{"compound": "KCu3O4(110)", "space_group": "Pm-3n", "method": "r²SCAN+U+rVV10", "work function φ [eV]": 5.77}
{"compound": "Y3Ni2RhAs3", "space_group": "Cmcm", "system": "(001) surface, no spin", "method": "DFT (r2SCAN)", "work function φ [eV]": 2.39}
{"compound": "Sc5AsSe4(010)", "space_group": "Immm", "method": "DFT (r2SCAN)", "work function φ [eV]": 3.12}
{"compound": "V2Ru", "space_group": "I4/mmm", "system": "(116) surface", "method": "DFT (r2SCAN)", "work function φ [eV]": 4.07}